Calculated properties

[r²SCAN] Ti2Ge (P6_3/mmc, no. 194): total magnetic moment per atom = 0.00 μB per atom